Computed values

crystal	space group	method	400–700 nm absorption cross section per volume of a sphere in water in the small-particle limit [μm²/μm³]	700–1350 nm absorption cross section per volume of a sphere in water in the small-particle limit [μm²/μm³]
La6Mg2CoRu	Fm-3m	DFT (r2SCAN)	22	5.8